Calculated properties

| Compound | Case | Functional | Remark | Activation barrier (from the adsorbed state) [eV] | Transition-state energy (relative to the separated reactants) [eV] | Reverse barrier (largest rise from a minimum to a saddle) [eV] |
|---|---|---|---|---|---|---|
| α-cristobalite SiO2(101) with 4.9 single silanols per nm² | reaction O-H* + Mg(EtCp)2 → O-Mg(EtCp)* + EtCpH (first ligand exchange), 1.63 nm² cell | HSE06-D3(BJ)//r²SCAN+rVV10 with a ωB97M-V cluster correction | r2SCAN+rVV10 missed its lab check on barriers | 0.37 | -0.70 | 0.84 |